Simulation summary

formula  symmetry  case  functional  remark  mean electron mass [electron masses]
As1 Rb1 S3  Immm  -  M06-SX  doubtful  1.38
As4GeS8  F-43m  at 4.5 GPa  r2SCAN  -  0.29
bromoform (CHBr3)  P6_3  at 8 GPa  vdW-DF-cx  -  0.72
orthorhombic AgCNS  -  -  PBEsol  -  0.64
HP1-SiS2  P2_1/c  shear strain of +2.4% between the [010] and [100] directions  r2SCAN+rVV10  -  0.65
Ca1 Pb1 Sn1 Sr1 Te4  P2/m  +3% uniaxial strain parallel to [010]  MVS  -  0.28
CH4N2O  P-421m  at 3 GPa  r2SCAN+rVV10  -  0.73
Mo1 Se6 W2  P-6m2  -0.75% biaxial strain parallel to (0001)  SCAN  -  0.53
Mg2PbZnS4  Pm  -  PBEsol  -  0.50
Cl4 Si1  I-43m  -  PBEsol+D3(BJ)  -  4.25
Se1 Sn1 Te1 Zn1  P6_3mc  -  AK13  doubtful  0.45
C1 S2  Pbcn  -  HISS  doubtful  1.45
AuGaSe2  P42/m  -  PBEsol  -  0.66
Ga4 In2 S3 Te3  Cm  -  LDA  -  0.21
Ag2 As1 In1 Te4  I-4  -  MS2  -  0.29
C3H7NO2  P-1  at 2 GPa  rVV10  doubtful: two programs disagree under rVV10  3.28